Simulation summary

With r2SCAN+rVV10, we obtain for the short-circuited Ru/wz-Al0.67Sc0.33N/Ru heterostructure with all layers (0001)-oriented (8 cation planes thick, ordered alloy with zigzag chains of the rarer cation, hcp Ru strained to fit the film, abrupt single-domain model, with 1/3 N removed for each outermost cation at its top interface, polarized away from the top interface, at the interface that the polarization points away from) (remark: not checked against measurements) an areal density of contacts between scandium in the film and ruthenium in the electrode of 14.5 per nm², a closest Sc(film)···Ru(electrode) contact of 2.60 Å and an avg. contact length, film Sc to electrode Ru of 3.04 Å.